Simulation summary

In2Te5, sheet by HSE06@PBE => electron affinity 3.6 eV